Calculated properties

| formula | space group | system | theory | on-site force constant along the stiffest axis (all other atoms fixed) [eV/Å²] | on-site force constant along the intermediate principal axis (all other atoms fixed) [eV/Å²] | self-force constant along the softest principal axis with the rest of the lattice frozen [eV/Å²] |
|---|---|---|---|---|---|---|
| wurtzite ZnO | #186 | vacancy-S pair (VO–SO), charge 0, Cs symmetry, atom: the defect's S, with 4 Zn as neighbours | r²SCAN | 13.0 | 12.6 | 12.3 |
| beta-Ga2O3 | C2/m | Al on Ga's site next to Si on Ga's site, charge +1, at a 6-fold site of Ga and a 4-fold site of Ga, Cs symmetry, atom: the defect's Al, with 6 O as neighbours | r²SCAN | 19.9 | 16.4 | 15.2 |